Computed values

compound, symmetry, theory, result
Ba3Bi(BO3)3, R-3, r²SCAN, C11 106 GPa; C12 45.5 GPa; C13 57.4 GPa; C33 153 GPa; C44 41.2 GPa; C14 -3.8 GPa
AgPt4, "R-3m, No. 166", r²SCAN, C11 358 GPa; C12 184 GPa; C13 170 GPa; C33 308 GPa; C44 28.8 GPa; C14 -7.4 GPa
IrNi2Zn8, "C2/m, No. 12", r²SCAN, C11 201 GPa; C12 125 GPa; C13 70.5 GPa; C22 192 GPa; C23 108 GPa; C33 260 GPa
HfTi2Ni4As4, Pm, r²SCAN, C11 222 GPa; C12 103 GPa; C13 97.4 GPa; C22 236 GPa; C23 113 GPa; C33 281 GPa
AuAsOS, P21, r²SCAN, C11 38.8 GPa; C12 12.3 GPa; C13 6.5 GPa; C22 24.8 GPa; C23 8.0 GPa; C33 35.7 GPa
Ba2IrRuSi2, "P-4m2, No. 115", r2SCAN+rVV10, C11 126 GPa; C12 35.2 GPa; C13 12.1 GPa; C33 24.4 GPa; C44 7.3 GPa; C66 65.6 GPa
Fe4O12SrY3, "Pm, No. 6", r2SCAN+U, C44 103 GPa; C55 64.6 GPa; C66 90.3 GPa; C15 6.6 GPa; C25 0.5 GPa; C35 0.4 GPa
HfLaO11Ta3, "C2, No. 5", r²SCAN, C44 85.7 GPa; C55 86.4 GPa; C66 45.6 GPa; C15 -2.0 GPa; C25 1.2 GPa; C35 -0.7 GPa